DFT results

With HSE06 with spin–orbit coupling, we obtain for valence-band holes in strontium phosphinate (C2/c) a S at carrier concentration 1e+18 cm⁻³ and T = 600 K of 780 μV/K, a S at carrier concentration 1e+19 cm⁻³ and T = 600 K of 581 μV/K, a S at carrier concentration 1e+20 cm⁻³ and T = 600 K of 384 μV/K and a S at carrier concentration 1e+21 cm⁻³ and T = 600 K of 192 μV/K.
Calculations on valence-band holes in BaMg₂P₂ (P-3m1) with HSE06 with spin–orbit coupling yield a S at carrier concentration 1e+18 cm⁻³ and T = 600 K of 661 μV/K, a S at carrier concentration 1e+19 cm⁻³ and T = 600 K of 463 μV/K, a S at carrier concentration 1e+20 cm⁻³ and T = 600 K of 272 μV/K and a S at carrier concentration 1e+21 cm⁻³ and T = 600 K of 115 μV/K.